Computed values

## clean Cu(111) vs. amorphous HfO2 with 6.7 OH/nm², initial uptake of tetrakis(tert-butoxo)hafnium after the inhibitor 3-hexyne (100 Pa; a full layer wherever it stays), precursor pressure at the surface 10 Pa
transition-state theory on rev-vdW-DF2//r²SCAN+rVV10 (no better than guessing on published processes) results
remark: this method missed its lab check on sticking probabilities; first steps on ideal surfaces, not a film's selectivity; one patch of a glass that a learned potential made; this approach missed its lab check on selectivity; uptake on Cu(111) is rough
log10 uptake rate on Cu(111) minus log10 uptake rate on HfO2 at 150 °C: -5.1
log10 uptake rate on Cu(111) minus log10 uptake rate on HfO2 at 250 °C: -25.0

## dried a-SiO2 with strained, exposed Si sites and 1.4 free OH/nm², reaction B2H6 → B2H5* + H* (in which further bonds part too, opening one of the surface's Si-O bonds), 1.45 nm² supercell, gas pressure 10 Pa
transition-state theory on HSE06-D3(BJ)//r²SCAN+rVV10 results
remark: r2SCAN+rVV10 missed its lab check on sticking probabilities; one patch of a glass that a learned potential made; other bonds change too; the slab has a lower form
log10 of the rate constant of the reverse reaction in s⁻¹ at 250 °C: -3.6